With PBE+D2, we obtain for CoFe2Mn (No. 47) (remark: doubtful: it includes the strain energy of another functional's geometry) a formation energy of 0.03 eV per atom.

With PET-OMat-S (machine-learned potential), we obtain for cubic Laves phase Os2Th a formation energy of -0.26 eV per atom.

With PET-OMat-S (machine-learned potential), we obtain for HfSi5N8 (No. 6) a formation energy of -1.11 eV per atom.

With DFT-r2SCAN, we obtain for TiCrCN (No. 8) (remark: doubtful: it includes the strain energy of another functional's geometry) a formation energy of -0.93 eV per atom.

With vdW-DF-C09, we obtain for PbNbCSn (No. 160) (remark: doubtful: it includes the strain energy of another functional's geometry) a formation energy of 0.33 eV per atom.

With DFT-PBE, we obtain for Co4CrTi (No. 216) a formation energy of -0.06 eV per atom.

Calculations on BiSbTe2 (No. 156) with PBE+D3(BJ) yield a formation energy of -0.15 eV per atom.

With DFT (LDA), we obtain for ordered BaSe0.75S0.25 (No. 221) a formation energy of -2.28 eV per atom.

Calculations on anti-Ruddlesden-Popper Sr4Sb2O (No. 139) with PBE+D3 (remark: doubtful: it includes the strain energy of another functional's geometry) yield a formation energy of -1.63 eV per atom.

With PBE+D3(BJ), we obtain for VWS2Se2 (No. 187) a formation energy of -0.76 eV per atom.

Calculations on Co2Si (dicobalt silicide) (No. 225) (spins ferromagnetic) with DFT (LDA) (remark: doubtful: it includes the strain energy of another functional's geometry) yield a formation energy of -0.25 eV per atom. As measured, Co2Si (Co2Si type, orthorhombic, Pnma) has a formation enthalpy of -0.399 eV/atom.

Calculations on ordered NaGa0.5Al0.5O2 (No. 12) with RPBE yield a formation energy of -2.06 eV per atom.

With PET-OMAD-S (machine-learned potential), we obtain for ordered In0.4Ga0.6Sb0.4As0.6 (No. 44) a formation energy of -0.17 eV per atom.

Calculations on Os4CdB4Pb (No. 65) with DFT-r2SCAN (remark: doubtful: it includes the strain energy of another functional's geometry) yield a formation energy of 0.29 eV per atom.

Calculations on PtTe (No. 194) with optB86b-vdW (remark: doubtful: it includes the strain energy of another functional's geometry) yield a formation energy of -0.16 eV per atom.

With RPBE, we obtain for ordered Sn0.5Si0.5O2 (No. 65) (remark: doubtful: it includes the strain energy of another functional's geometry) a formation energy of -1.73 eV per atom.

With DFT (LDA), we obtain for CsGe3P3 (No. 26) a formation energy of -0.21 eV per atom.

With PBE+U, we obtain for Sn6Fe6Gd (No. 191) a formation energy of -0.10 eV per atom.

Calculations on ordered SrHf0.5Ti0.5O3 (No. 12) with DFT-r2SCAN (remark: doubtful: it includes the strain energy of another functional's geometry) yield a formation energy of -3.61 eV per atom.

With rev-vdW-DF2, we obtain for PbCuSTe (No. 160) a formation energy of -0.11 eV per atom.

Calculations on HfN (P63mc) with DFT-PBEsol yield a formation energy of -1.44 eV per atom. As measured, HfN (B1, Fm-3m) has a formation enthalpy of -88.2 kcal/mol (298 K).

Calculations on Au4Co15Sb (No. 123) with DFT-PBE yield a formation energy of 0.16 eV per atom.

Calculations on Cu3Co5 (No. 42) with revPBE (remark: doubtful: it includes the strain energy of another functional's geometry) yield a formation energy of 0.18 eV per atom.

With revPBE, we obtain for GaAl2P3 (No. 9) (remark: doubtful: it includes the strain energy of another functional's geometry) a formation energy of -0.56 eV per atom.

Calculations on VSi2C2Sn (No. 156) with DFT-PBE (remark: doubtful: it includes the strain energy of another functional's geometry) yield a formation energy of 0.25 eV per atom.

With PET-MAD-S 1.6 (machine-learned potential), we obtain for InAuLa (No. 189) a formation energy of -0.86 eV per atom.

With PBE+U, we obtain for La2NiO4 (Cmce) a formation energy of -3.08 eV per atom.

With DFT (LDA), we obtain for GeBiSbS4 (No. 119) a formation energy of -0.24 eV per atom.

Calculations on TaLi2AsO6 (No. 146) with MACE-MPA-0 (machine-learned potential) yield a formation energy of -2.23 eV per atom.

With DFT (LDA), we obtain for ordered MoS0.75Se0.5Te0.75 (No. 6) (remark: doubtful: it includes the strain energy of another functional's geometry) a formation energy of -0.68 eV per atom.

Calculations on ordered Co2Hf0.5Zr0.5Ge2 (No. 65) with DFT-PBEsol yield a formation energy of -0.53 eV per atom.

With DFT-PBEsol, we obtain for Nb2ZrMoO8 (Pmm2) a formation energy of -2.52 eV per atom.